DFT results

crystal, case, method, remark, result
low-cristobalite SiO₂(101) with 4.9 single silanol groups per square nanometre, "reaction O-SiMe3* + Si2Cl6 → O-Si(SiCl3)Cl2* + SiMe3Cl (inhibitor's displacement; following O-H* + SiMe3(NMe2) → O-SiMe3* + HNMe2; the grafted Si is bonded to one O of the surface; SiCl3 = trichlorosilyl), A = 1.63 nm² per surface cell", rev-vdW-DF2//r2SCAN+rVV10, not checked against measurements, "adsorption energy before reaction (negative if bound) -0.55 eV; reaction energy (from the separated reactants to the separated products) -0.26 eV; reaction energy (from the separated reactants to the adsorbed products, before desorption) -0.71 eV; desorption energy of the gaseous product 0.45 eV"
"Si(100)-(2×1), with one H on each dimer atom", "etch step (*Si)2(*SiH)SiH + HF(g) → (*Si)(*SiH)SiHF + *SiH (HF breaking the Si-Si back bond), 1.18 nm² cell", HSE06-D3(BJ)//r2SCAN+rVV10, not checked against measurements, adsorption energy before reaction (negative if bound) -0.19 eV; reaction energy (from the separated reactants to the product) -0.32 eV
otherwise H-terminated 4H-SiC(0001̄), "reaction SiCl4(g) → SiCl3* + Cl* (dissociative adsorption) at two neighbouring top atoms (bare C and bare C), A = 0.98 nm² per surface cell", RPBE//r2SCAN+rVV10, not checked against measurements, adsorption energy before reaction (negative if bound) 0.23 eV; reaction energy (from the separated reactants to the product) -1.22 eV
hydroxylated m-HfO₂(1̄11) with 2.3 terminal and 2.3 bridging OH groups per nm², "reaction O-H* + SiH3(NSi2H6) → O-SiH3* + disilazane (first ligand exchange), A = 1.31 nm² per surface cell", HSE06-D3(BJ)//r2SCAN+rVV10, not checked against measurements; a more strongly bound state lies off this path, adsorption energy before reaction (negative if bound) -1.15 eV
(2×1) structure of the clean Si₀.₅Ge₀.₅(001) surface, "reaction GeH4(g) → GeH3* + H* (dissociative adsorption) at the two atoms of one dimer (bare Si and bare Si), A = 2.46 nm² per surface cell", rev-vdW-DF2//r2SCAN+rVV10, not checked against measurements; one random arrangement of the alloy, adsorption energy before reaction (negative if bound) -0.32 eV; reaction energy (from the separated reactants to the product) -2.06 eV
amorphous Al₂O₃ surface with 7.2 OH nm⁻², "etch step *Al + *OH + HCl(g) → *Al-Cl + H2O(g) (HCl turning OH into H2O), surface area of 1.11 nm² per cell", HSE06-D3(BJ)//r2SCAN+rVV10, "not checked against measurements; one patch of a glass that a learned potential made; other bonds change too; the surface is metastable, as it has a lower form", adsorption energy before reaction (negative if bound) -0.55 eV
OH-terminated amorphous InGaZnO₄ (6.9 OH/nm²), "reaction O-H* + Si(OEt)4 → O-Si(OEt)3* + EtOH (first ligand exchange), A = 1.16 nm² per surface cell", ωB97M-V//r2SCAN+rVV10, not checked against measurements; a more strongly bound state lies off this path; one patch of a glass that a learned potential made, adsorption energy before reaction (negative if bound) -1.29 eV
clean (110) surface of molybdenum, "etch step HF(g) → F (on 3 Mo) + H (on 3 Mo) (HF breaking its H-F bond), surface area of 1.12 nm² per cell", r2SCAN+rVV10, not checked against measurements, adsorption energy before reaction (negative if bound) -0.41 eV; reaction energy (from the separated reactants to the product) -2.27 eV
H-terminated GaN(0001)-(2×2) with N adatoms, "reaction CH3(g) + H* → CH4(g) (abstraction by a radical) at a surface N adatom, A = 1.05 nm² per surface cell", HSE06-D3(BJ)//r2SCAN+rVV10, not checked against measurements; an electron probably moves on adsorption; the surface has already gained unpaired spins, adsorption energy before reaction (negative if bound) -1.05 eV
OH-terminated amorphous Ta₂O₅ (4.7 OH/nm²), "reaction O-H* + AlMe2(OiPr) → O-AlMe(OiPr)* + CH4 (first ligand exchange), A = 1.27 nm² per surface cell", HSE06-D3(BJ)//r2SCAN+rVV10, not checked against measurements; one patch of a glass that a learned potential made, "adsorption energy before reaction (negative if bound) -2.57 eV; reaction energy (from the separated reactants to the separated products) -3.47 eV; reaction energy (from the separated reactants to the adsorbed products, before desorption) -3.76 eV; desorption energy of the gaseous product 0.29 eV"
NiAl(110) at zero adsorbate coverage, "etch step CH3F(g) → CH3 (on 1 Al and 2 Ni) + F (on 1 Al) (CH3F breaking its C-F bond), surface area of 0.92 nm² per cell", rev-vdW-DF2//r2SCAN+rVV10, not checked against measurements, adsorption energy before reaction (negative if bound) -0.24 eV; reaction energy (from the separated reactants to the product) -1.46 eV
stepped H-terminated 4H-SiC(0001) surface with bilayer-high steps, "reaction Cl(g) + H* → HCl(g) (abstraction by a radical) at a surface C atom at a step's edge, A = 2.62 nm² per surface cell", HSE06-D3(BJ)//r2SCAN+rVV10, not checked against measurements; other bonds change too, "adsorption energy before reaction (negative if bound) -0.26 eV; reaction energy (from the separated reactants to the separated products) -0.07 eV; reaction energy (from the separated reactants to the adsorbed products, before desorption) -0.35 eV; desorption energy of the gaseous product 0.29 eV"